When Li2LaPb (Fm-3m) is calculated with PBE, the computed E_gap is 0.0 eV. When MgTiO3 (magnesium titanium trioxide) (P4mm) (at a pressure of 15 GPa) is calculated with HSEsol, the computed E_gap is 4.2 eV. Experiment gives MgTiO3 (geikielite, R-3) at ambient pressure a band gap of 3.7 eV. When SnGeSi2O8 (Pm) (+2% biaxial strain in the (001) plane, other dimensions held) is calculated with HSE06@PBE, the computed E_gap is 3.7 eV. When ordered Ga0.375Al0.625N (Cm) is calculated with r2SCAN, the computed E_gap is 3.9 eV.